Calculations on triclinic Pb3Se2Br2 (space group P-1, triclinic) with r2SCAN yield an electron effective mass m* of 0.28 m_0. Calculations on the (10-10) surface of Y6GaSn2 (space group P-62m) (7.1 Å film) with r2SCAN+SOC yield a density of electronic states g(E) within roughly 0.2 eV on either side of the Fermi level of 1.259 states/eV per atom. Calculations on an atomically thin sheet of monoclinic InGa3Se4 (space group P2/m, monoclinic) (number of layers: 2) with r2SCAN-L yield an ionization potential (IP) of 5.61 eV. With LDA, we obtain for the (100) surface of SrPdAuAs2 (space group P4/nmm) (8.9 Å film) a density of electronic states g(E) within roughly 0.2 eV on either side of the Fermi level of 0.416 states/eV per atom.